Simulation summary

According to r²SCAN+rVV10, the Ta4N5(001) (I4/m)/RuSi(100) (P213) interface has a shortest nearest-neighbor distance across the interface of 2.19 Å and a potential step due to the interface dipole of -1.92 eV.
At the r²SCAN+rVV10 level, the ScPd3(110) (Pm-3m)/ZnS(110) (F-43m) interface shows a shortest nearest-neighbor distance across the interface of 2.53 Å and a potential step due to the interface dipole of -0.91 eV.
At the a dielectric-dependent hybrid with spin–orbit coupling level, the β-(Al0.125Ga0.875)2O3/β-(In0.125Ga0.875)2O3 heterojunction on a (010) β-Ga2O3 substrate shows a CBM of β-(In0.125Ga0.875)2O3 relative to β-(Al0.125Ga0.875)2O3 of -0.458 eV, a computed band gap Eg of β-(Al0.125Ga0.875)2O3 of 5.240 eV and a computed band gap Eg of β-(In0.125Ga0.875)2O3 of 4.846 eV.
According to r²SCAN+rVV10, P21/c ZrO2(110) on Fm-3m Au(100) (remark: an idealized interface; this method failed its lab check) has a relaxed-ion inverse interface capacitance of 1.2 m²/F and an interface contribution to EOT (relaxed ions) of 0.4 Å.
According to r²SCAN with HSE06 band edges, Ir on GaN(0001) (remark: this method failed its lab check) has a Schottky barrier to the conduction band of 2.00 eV and a Schottky barrier to the valence band of 1.15 eV. As measured, Ir on GaN has a Schottky barrier for electrons of 1.12 eV.
According to r²SCAN+rVV10 with HSE06 band edges, an Au(111) contact to ML WSSe (S side down) (remark: this method failed a lab check: a barrier's change between two contacts, against spectra) has a Schottky barrier to the conduction band of 0.602 eV and a Schottky barrier to the valence band of 1.328 eV.
According to r²SCAN+rVV10 with HSE06 band edges, the Dy2O3(110) (Ia-3)/Ga2AsP(112) (P-4m2) [zincblende (110)] heterojunction (remark: 4f levels left out) has a VBM of Dy2O3 relative to Ga2AsP of -3.11 eV and a CBM of Dy2O3 relative to Ga2AsP of 0.62 eV.
At the r²SCAN+rVV10 level, Pm-3m ScAl3(100) on P4/mmm BaNb4O6(001) shows an ideal work of separation of 2.04 J/m^2, a shortest nearest-neighbor distance across the interface of 1.87 Å and a junction contact potential of 1.35 eV.
At the a dielectric-dependent hybrid with spin–orbit coupling level, PbHf0.5Ge0.5O3/BaHf0.5Ti0.5O3 on NdScO3(001) (remark: this method failed a lab check: barrier for electrons) shows a CBM of BaHf0.5Ti0.5O3 relative to PbHf0.5Ge0.5O3 of 0.167 eV.
At the r²SCAN+rVV10 level, the LaS(100) (Fm-3m)/Sb2S3(100) (Pnma) interface shows a shortest nearest-neighbor distance across the interface of 2.71 Å and a potential step due to the interface dipole of -2.49 eV.
At the DFT (r2SCAN) level, a La3W gate on SiO2 (remark: a learned potential made the glass) shows an effective work function of the metal on the dielectric of 3.098 eV and a metal work function after separation from the dielectric of 2.688 eV.
At the DFT (r2SCAN) level, TiB2 deposited on Si(100) shows a specific interfacial energy of 2.52 J/m^2.